Simulation summary

r2SCAN meta-GGA run on TaNbCu3Ru3 [P4mm], on the lattice of TaNbCu3Al3 (remark: without LO-TO splitting) finished: highest phonon wavenumber at q = 0 (without LO–TO splitting) = 216 cm-1
PET-OMAD-S+D3(BJ) (machine-learned potential) run on InGa5Te3Se3 [Cm], -1% uniaxial strain along [010] (remark: without LO-TO splitting) finished: highest phonon wavenumber at q = 0 (without LO–TO splitting) = 288 cm-1
MACE-MPA-0 (machine-learned potential) run on NiAgPb4 [P4/mmm] (remark: without LO-TO splitting) finished: highest phonon wavenumber at q = 0 (without LO–TO splitting) = 109 cm-1
DFT (PBEsol) run on InZrTe [P4/nmm] (remark: without LO-TO splitting) finished: highest phonon wavenumber at q = 0 (without LO–TO splitting) = 239 cm-1
DFT (PBEsol) run on Li4NF [R-3m] (remark: without LO-TO splitting) finished: highest phonon wavenumber at q = 0 (without LO–TO splitting) = 642 cm-1
DFT (PBEsol) run on SrZrN2 [P4/nmm] (remark: without LO-TO splitting) finished: highest phonon wavenumber at q = 0 (without LO–TO splitting) = 729 cm-1
r2SCAN meta-GGA run on MgCd2O3 [P-3m1] (remark: without LO-TO splitting) finished: highest phonon wavenumber at q = 0 (without LO–TO splitting) = 522 cm-1
optB88-vdW run on Cs2CaH2F2 [I4/mmm], P = 2 GPa (remark: without LO-TO splitting) finished: highest phonon wavenumber at q = 0 (without LO–TO splitting) = 1042 cm-1